Calculated properties

rMS-RPBEl predicts that the (100) surface of TaNb2Mo5 (I4/mmm) (4.5 Å film) has a work function of 4.28 eV.
PBEsol gives Nb at the vanadium position (Nb(V)) in L12 VRh3 (1 out of 8) a substitutional energy of -0.48 eV.
r2SCAN predicts that Ni substituting for In in InN (F-43m) (6.25% Ni) has a lattice parameter a of 4.964 Å, a ⟨dNN⟩ (dopant site, 4-fold coordination) of 1.970 Å and a volume change per atom of -2.093 %.
PBEsol predicts that the (010) surface of CaPdCd (No. 62) (8.6 Å thick film) has a γ_surf of 0.98 J m-2.
PBEsol predicts that a (0001)-oriented slab of Li2NiO2 (about 10 Å thick, with silver in place of the outermost lithium) has a computed energy band gap of 0.00 eV.
r2SCAN gives N at the B position (N(B)) (next to 1 B and 2 C) in YB2C (No. 55) (1 out of 16) a lattice parameter a of 6.692 Å, a unit cell dimension b of 6.766 Å, a lattice parameter c of 3.771 Å, a ⟨dNN⟩ (dopant site, 3-fold coordination) of 1.610 Å and a volume change per atom of -0.803 %.
PBEsol gives MoNiGe (No. 62) a DOS within ~0.4 eV of EF of 0.753 states/eV per atom.
HSE12 gives La2ZnIn (No. 123) a DOS within ~0.2 eV of EF of 0.527 states/eV per atom and a Fermi velocity averaged over the Fermi surface of 4.125 10⁵ m/s.
PET-OMat-S (machine-learned potential) gives the (11-20) surface of ZrNb3CN3 (No. 156) (4.6 Å thick film) a γ_surf of 2.33 J m-2.
HSE06 gives Tl11HgNb4S16 (No. 119) a computed widest band gap in the vicinity of the Fermi level of 1.070 eV, a computed electronic gap between occupied and empty levels of 0.725 eV and a maximum atom-resolved spin moment of 0.335 Bohr magnetons.
OFR2 predicts that the (111) surface of Sc2Ir6B (No. 225) (13.8 Å thick film) has a work function of 5.04 eV.
PBEsol predicts that the (110) surface of HfZrRuCo (No. 216) (9.0 Å thick film) has a work function of 4.18 eV.
HSE06 gives Sc at the Ca position (Sc(Ca)) in SrCaRh2Ge2 (No. 99) (1 out of 4) a DOS within ~0.4 eV of EF of 0.422 states/eV per atom.
r2SCAN gives As at the Te position (As(Te)) in Rb2ZnTe2 (No. 72) (1 out of 12) a computed widest band gap in the vicinity of the Fermi level of 1.634 eV and a computed electronic gap between occupied and empty levels of 0.719 eV.
rev-vdW-DF2 gives HfRe2S3Se2Te (No. 8) an electron effective mass of 1.33 m₀.
r2SCAN gives a neutral Ti vacancy (V(Ti)) (site 1 of 2) in TiNbC (No. 160) (periodic cell with 24 atoms) a mean outward NN displacement Δr around the defect of 0.027 Å and a largest host-atom relaxation distance of 0.079 Å.
PBEsol gives SrS2O (No. 41) (remark: doubtful) a harmonic average of the effective mass of holes over crystal directions of 0.932 m₀.
LDA gives Pt6Ir4AlCo (No. 38) (remark: not the ground state; doubtful: it includes the strain energy of another functional's geometry) an energy relative to the composition-weighted average of Pt3Ir2Al and Pt3Ir2Co in their Cmmm forms of 3.092 meV/atom.
rVV10 predicts that a nanosheet of In2ZrI6 (No. 148) (3-layer-thick film) has an electron affinity of 4.35 eV.
HSE06 gives the (100) surface of Cs2NbCl4I2 (No. 139) (3.9 Å thick film) a DOS within ~0.2 eV of EF of 0.617 states/eV per atom.
PBEsol predicts that Zn at the Al position (Zn(Al)) in ZrIn2Al (No. 139) (1 out of 9) has a substitutional energy of 0.37 eV.
HSE06 gives a neutral In vacancy (V(In)) (site 2 of 4) in In7AsSb6 (No. 119) (periodic cell with 28 atoms) a computed electronic gap between occupied and empty levels of 0.000 eV.
HSEsol+SOC predicts that the (100) surface of PbO2 (No. 62) (8.1 Å thick film) has an electron affinity of 7.11 eV.
r2SCAN+rVV10 gives Y substituting for W (site 2 of 2) in monoclinic WO3 (P21/c) (1 in 8) a substitutional energy of 3.80 eV.